crystal & symmetry & system & theory & remark & result \\
\hline
silylated SiO$_{2}$ (α-cristobalite, (101) face) with 2.4 –OSi(CH₃)₃ and 2.4 residual OH per nm² & - & C atom (in a molecule with no bond to the surface; bonded to 3 H and C; 1.4 Å below the adsorbate-free surface's top heavy atom) of intact adsorbed acetylacetone (enol), adsorbed at an areal density of 0.61/nm² & HSE06 ΔSCF on r²SCAN+rVV10 geometries & its lab check passed, but had no case like this; one of several forms of this termination; at best metastable, as a reacted form is lower & binding energy E$_{b}$ of the carbon 1s level with respect to the vacuum level of the surface without adsorbates (calibrated to one measured line) 289.76 eV \\
4H-silicon carbide & #186 & point defect Ga$_{C}$, polytype: 4H, site: C (hexagonal), charge: -1 e & PBEsol (partly with r²SCAN force constants) + T-matrix & not checked against measurements; the defect's scattering is probably a little low; a weak resonance can come from the cell's size & resonance frequency for phonon scattering 4.6 THz \\
beta-silicon nitride & - & point defect N$_{Si}$, charge -3, atom: Si with 5 N at 1.70 to 1.89 Å, 1.9 Å from the defect & HSE06 ΔSCF on r²SCAN geometries & such values missed their lab check; the frozen core may make Si's shifts 10 to 20% too large & Si 2p core-level binding energy shift from the defect-free crystal -2.09 eV \\
chlorinated monoclinic HfO2(-111), with 9.2 Cl per nm² & - & reaction Hf(N2H4)* + N2H4(g) → Hf(N2H4)2* at a top Hf atom (originally bonded to 4 O and 3 Cl), 1.31 nm² cell & ωB97M-V//r²SCAN+rVV10 & not checked against measurements; includes the strain of a crowded layer; may include a rearrangement of the surface & ΔE$_{uptake}$ of the ligand -1.18 eV \\
bare NiSi (010) substrate (Pnma axes, b < a, c) & - & surface Si atom (bonded to 4 Ni and Si, and to C of the adsorbate; 0.1 Å above the adsorbate-free surface's top heavy atom; one of 2 alike) beside reacted RuCp2 (rearranged), adsorbed at an areal density of 0.89/nm² & r²SCAN ΔSCF on r²SCAN+rVV10 geometries & its lab check passed, but had no case like this; the thin slab distorts; the surface is metastable, as it has a lower form; other products may be lower & Si 2p3/2 core-electron binding energy (CEBE) from E$_{F}$ on a scale anchored to one measured line 99.30 eV; binding energy offset of the silicon 2p3/2 photoemission peak from the substrate's own peak -0.27 eV; initial-state contribution to the Si 2p3/2 core-level shift relative to the substrate peak -0.35 eV; final-state (screening) contribution to the Si 2p3/2 binding energy shift from the substrate line 0.08 eV \\
amorphous In-Ga-Zn oxide (In:Ga:Zn = 3:2:1) & - & In atom (with a share of the trapped electrons; neighbours O at 2.03, 2.22, 2.24 and 2.27 Å; nearest metal Ga at 2.69 Å; 1.77 Å from the defect) at an O vacancy (charge 0; the missing O was bonded to 3 In and 1 Ga; nearest metals Ga at 1.4 Å, In at 1.8 Å, In at 2.3 Å, In at 2.9 Å and Ga at 3.7 Å) & r2SCAN & not checked against measurements; a learned potential made the glass; the structure isn't a minimum in HSE06; with the core hole its sign may differ & initial-state In 1s core-level shift (CLS) from the mean In binding energy in the defect-free film 0.26 eV; initial-state indium 1s core-electron binding energy minus that of the same atom without the defect 0.24 eV \\
carbon-doped oxide (SiCOH) with two CH3 for every three Si (amorphous Si$_{27}$C$_{18}$O$_{45}$H$_{54}$ model) & - & one N2 molecule, at the bottleneck in one periodic cell, closest contact 2.61 Å between N of the gas and H of the glass, opening centred 2 Å from the nearest atom of the undisturbed structure & r²SCAN+rVV10 & the glass is a bond-switching model; the top is approximate, as no saddle converged & jump length across the barrier 3.2 Å; maximum displacement of any glass atom between the initial and final states of the hop 0.9 Å; saddle-point energy of that single hop relative to its higher-energy endpoint (lower-precision settings) 0.06 eV; hopping barrier for that one jump from its deeper minimum, using coarser settings 0.07 eV \\
the reaction SiI3* → SiI2* + I* on Si-terminated C49-TiSi2(021) (axes a < c < b) & - & - & harmonic transition-state theory on optB88-vdW//rev-vdW-DF2 & the same calculation in rev-vdW-DF2 missed its lab check on barriers; the surface itself rearranges; an adsorbate has partly split; DFT didn't follow the whole path; the saddle is mainly another motion than the bond's breaking & log10(k$_{1}$/s⁻¹), forward step, T = 200 °C 11.9; log10(k$_{1}$/s⁻¹), forward step, T = 300 °C 12.0; log10(k$_{1}$/s⁻¹), forward step, T = 400 °C 12.0 \\
2×1-reconstructed Si(100) surface with each dimer atom capped by a single hydrogen atom & - & reaction Si-H* + AlMe2(OiPr) → Si-Me* + AlHMe(OiPr) (ligand's swap with surface hydrogen), 1.18 nm² surface cell & HSE06-D3(BJ)//r²SCAN+rVV10 & its k-points omit Γ, so the gap may be too wide & calculated gap between the highest occupied and lowest unoccupied levels of the unreacted thin slab (surface states included) 2.12 eV; position of the slab's highest filled level on the vacuum scale prior to the reaction step -5.50 eV; slab LUMO energy relative to vacuum before the reaction step -3.38 eV; calculated band gap of the thin slab at the transition state (surface states included) 2.08 eV; calculated thin-slab band gap including surface states after the reaction and removal of any gaseous product 2.11 eV; highest occupied level of the slab relative to the vacuum level after the reaction and removal of any gaseous product -5.33 eV \\
the gas-phase dissociation SnCl2(OH)2⁺ → SnCl2(OH)⁺ + OH & - & - & ωB97M-V//ωB97X-D3(BJ) & not checked against measurements & ΔE$_{diss}$(0 K) 1.23 eV \\
P_Se in free-standing monolayer 1T-HfSe$_{2}$ & - & - & r²SCAN+rVV10+SOC & such values missed their lab check & (+/-) charge transition level above the VBM -0.26 eV; (+/-) charge transition level below the CBM 1.04 eV; ε(+1/-1) − E$_{vac}$ -5.97 eV \\
BC adsorbed on Si-terminated NbSi2(10-12) & - & - & rev-vdW-DF2 & - & smallest bond length between B of the adsorbate and Si of the surface 2.11 Å; smallest bond length between B of the adsorbate and Nb of the surface 2.40 Å; smallest bond length between C of the adsorbate and Si of the surface 1.77 Å; smallest bond length between C of the adsorbate and Nb of the surface 2.27 Å; B–C bond length in the adsorbate 1.46 Å \\
Pca2_1 Hf$_{0.5}$Zr$_{0.5}$O$_{2}$ (111) slab in vacuum (3 cation layers) & - & polar c axis, layer-by-layer Hf/Zr ordering, coverage of 4 H$_{2}$O on each face with 1 H⁺ relocated from the positive to the negative face, both per 45 Å² & r²SCAN+rVV10 & not checked against measurements & mean cation–anion bond length in cation layer 1 (numbered from the positively polarized face) 2.147 Å; mean cation–anion bond length in cation layer 2 (numbered from the positively polarized face) 2.138 Å; mean cation–anion bond length in cation layer 3 (numbered from the positively polarized face) 2.140 Å \\
splitting of chemisorbed AlH(CH$_{3}$)F into adsorbed AlH(CH$_{3}$) and a fluorine adatom on Al-terminated Al$_{3}$Ta(110) & - & - & harmonic transition-state theory on RPBE//rev-vdW-DF2 & - & log10(k$_{1}$/s⁻¹), forward step, T = 200 °C 7.3; log10(k$_{1}$/s⁻¹), forward step, T = 300 °C 8.4; log10(k$_{1}$/s⁻¹), forward step, T = 400 °C 9.1; 300 °C reverse rate constant per site at unit coverages, log10(k/s⁻¹) 12.8; log₁₀ of the surface reaction probability per collision from the gas phase at 300 °C 0.0 \\
amorphous form of InGaZnO$_{4}$ & - & Ga atom (bonded to 4 O; 2.92 Å from the defect) at interstitial H (charge +1; as a hydroxyl; nearest metals In at 2.5 Å, In at 2.7 Å, Ga at 2.7 Å, Ga at 2.9 Å and In at 3.1 Å) & LAK on r²SCAN geometries & such values missed their lab check; a learned potential made the glass & ⁷¹Ga quadrupolar coupling constant C_Q 15.4 MHz \\
hydroxylated alpha-Al$_{2}$O$_{3}$ (0001) surface with 15.3 bridging OH groups per square nanometre & - & reaction O-H* + HfBr4 → O-HfBr3* + HBr (first ligand exchange), surface cell area 1.37 nm² & transition-state theory on RPBE//r²SCAN+rVV10 & r2SCAN+rVV10 missed its lab check on barriers; a lower path may exist & log10(k/s⁻¹) from the adsorbed state at 100 °C -2.7; log10(k/s⁻¹) from the adsorbed state at 200 °C 0.7; log10(k/s⁻¹) from the adsorbed state at 300 °C 3.0; log10(k/s⁻¹) from the adsorbed state at 400 °C 4.5 \\
CHC(O)O adsorbed on Ru(10-11) & - & - & RPBE//rev-vdW-DF2 & the same calculation in rev-vdW-DF2 missed its lab check & reaction energy to form it from the gases CH$_{4}$, H$_{2}$O and H$_{2}$ 3.26 eV \\
gas-phase reaction Li(NEtMe) → LiH + MeN=CHMe & - & - & ωB97M-V//PBE0-D3(BJ) in PySCF & not checked against measurements; the saddle lies below the separated products & Δ‡H at 298 K (one step) 80.4 kJ/mol \\
pair of neutral I and Re atoms in vacuum & - & lowest state found, referenced to the free atoms & scalar-relativistic ωB97M-V & not checked against measurements; lacks spin-orbit coupling, which matters here & two-body interaction energy at 1.2 Å separation 136.1 eV; two-body interaction energy at 1.3 Å separation 91.00 eV; two-body interaction energy at 1.4 Å separation 60.14 eV; two-body interaction energy at 1.5 Å separation 39.56 eV; two-body interaction energy at 1.6 Å separation 25.61 eV; two-body interaction energy at 1.8 Å separation 9.409 eV \\
the transition state of the gas-phase abstraction SiH2I2 + SiH3 → SiH2I + SiH3I & - & doublet path & ωB97X-D3(BJ) & - & absolute value of the imaginary frequency 119 cm^-1; additional inter-reactant Si–Si bond distance 2.49 Å; Mayer bond index of the additional Si–Si bond between the reactant fragments 0.62; Hirshfeld group charge Q of the atoms originating from the first reactant -0.04 e; N$_{α}$ − N$_{β}$ on the first reactant fragment 0.77 \\
monoclinic ordered Ga$_{0.125}$Al$_{0.875}$N & #8 & point defect B$_{i}$, alloy with an ordered atomic arrangement & DD-RSH-CAM & a lower state may be missing; this method missed its lab check & (0/-) charge transition level above the VBM 4.58 eV; (0/-) charge transition level below the CBM 1.41 eV \\
the Σ79 (11 1 6)[11-2] symmetric tilt grain boundary in bcc Mo & - & - & r2SCAN & not checked against measurements & separation energy 4.38 J m-2 \\
tetragonal Cu2 P1 Ti1 & #141 & r2SCAN-relaxed structure & LAK + Boltzmann transport with a constant mean free path & the same calculation in r2SCAN missed its lab check; the mean Hall coefficient's sign depends on the scattering that is assumed & ordinary low-field Hall coefficient R$_{H}$ for B ∥ a at 295 K (negative for electrons) -0.410 ×10⁻¹⁰ m³/C; low-field ordinary R$_{H}$ (295 K, H ∥ c) -3.47 ×10⁻¹⁰ m³/C; orientation-averaged normal Hall coefficient at 295 K (low field, negative for n-type conduction) -1.43 ×10⁻¹⁰ m³/C \\
gas-phase reaction Ir(allyl) → Ir + allyl & - & - & B2GP-PLYP-D3(BJ)//ωB97X-D3(BJ) & not checked against measurements; includes a large, rough spin-orbit shift & D_0 3.36 eV \\